With hybrid DFT (HSE06), we obtain for BaGe2As2 in P42mc a formation energy of -0.6 eV per atom.

With hybrid DFT (HSE06), we obtain for ScCrS₃ in P6₃22 a formation energy of -1.5 eV per atom.

With DFT (r2SCAN), we obtain for Pd₅Au₇ in P2/m a formation energy of -0.1 eV per atom.

With DFT (r2SCAN), we obtain for YThH₄ in P4/mmm a formation energy of -0.7 eV per atom.

With DFT (r2SCAN), we obtain for Zn₂Pt₂SnO₈ in P4₃2₁2 a formation energy of -1.2 eV per atom.

Measurements on KAlH4 (Pnma) find a formation enthalpy of -183.7 kJ/mol (single crystal, 298 K). With r2SCAN+rVV10, we obtain for potassium tetrahydroaluminate in Pnma a formation energy of -0.3 eV per atom.

Measurements on LaAlO3 (R-3c) find a formation enthalpy of -3588 kJ/mol for La2Al2O6, or -3.7185 eV/atom (298 K). Calculations on rhombohedral perovskite lanthanum aluminium oxide with hybrid DFT (HSE06) yield a formation energy of -3.4 eV per atom.

With r2SCAN+D4, we obtain for CdSb₂Br₂ in R3̄m a formation energy of -0.6 eV per atom.

With HSEsol, we obtain for BeAl3As3Se in Pmn21 a formation energy of -0.6 eV per atom.

With r2SCAN+rVV10, we obtain for K2PrSbS4 in P-1 a formation energy of -1.5 eV per atom.

With hybrid DFT (HSE06), we obtain for Be₂Ga₄Sn₂SiO₁₄ in P1 a formation energy of -2.1 eV per atom.

Calculations on NdBN3H3 in P63/m with r2SCAN+rVV10 yield a formation energy of -0.9 eV per atom.

Calculations on Rb₂KCu₃P₂ in R3̄m with r2SCAN+rVV10 yield a formation energy of -0.4 eV per atom.

Calculations on Ni₂Cu₄Ga₆Al₃ in P4/mmm with DFT (r2SCAN) yield a formation energy of -0.3 eV per atom.

Calculations on PdTe5 in P-3m1 with r2SCAN+rVV10 yield a formation energy of -0.1 eV per atom.

Calculations on PdTa2O6 in Immm with r2SCAN+rVV10 yield a formation energy of -2.5 eV per atom.

Calculations on ScSbTe₂I₂ in C2/m with r2SCAN+D4 yield a formation energy of -0.9 eV per atom.

With r2SCAN+rVV10, we obtain for MgBe₃Te₄ in P4̄m2 a formation energy of -0.6 eV per atom.

Calculations on In7GaSe8 in R3m with DFT (r2SCAN) yield a formation energy of -0.7 eV per atom.

Calculations on YTaIr₂Sb₂ in Pmn2₁ with DFT (r2SCAN) yield a formation energy of -0.9 eV per atom.

Calculations on ZrGe₃ in Cmcm with DFT (r2SCAN) yield a formation energy of -0.4 eV per atom.

Calculations on MgCoB₄ in Pbam with DFT (r2SCAN) yield a formation energy of -0.2 eV per atom.

Calculations on Zn₃BeS₄ in P6₃mc with DFT (r2SCAN) yield a formation energy of -1.0 eV per atom.

With DFT (r2SCAN), we obtain for AlSi₇C₈ in F4̄3m a formation energy of -0.2 eV per atom.